crystal  symmetry  case  method  isotropic part of the nitrogen-14 hyperfine tensor [MHz]  ¹⁴N dipolar HFCC A_dip (A∥ = A_iso + 2A_dip) [MHz]  e²Qq/h (¹⁴N) [MHz]  Voronoi spin population of the atom [electrons]
wurtzite GaN  P63mc  F on N's site next to Fe on Ga's site, charge +2, spin 5/2, about Cs symmetry, nucleus: N with 1 Fe at 1.91 Å and 3 Ga at 1.95 to 1.97 Å, 1.91 Å from the atom with the most spin, mean of 2 alike  DD-PBE0 on HSE06 geometries  4.10  1.01  -0.68  0.208
aluminum nitride (AlN)  -  Li-Hf pair (Li_Al–Hf_Al), charge +1, spin 1, about Cs symmetry, nucleus: N with 3 Al at 1.89 to 1.91 Å and 1 Li at 2.14 Å, with the most spin, mean of 2 alike  DD-PBE0 on HSE06 geometries  9.57  17.8  5.69  0.759